Formula; Space group; Case; Functional; Remark; Surface energy σ [J/m²]
AuInSb(112̄0) surface; P3m1; film thickness 8.1 Å; HSEsol; doubtful: it includes the strain energy of another functional's geometry; 0.69